1. hexagonal GeO2(0001), 9.5 Å film: DFT (r2SCAN) γ_surf 0.80 J/m^2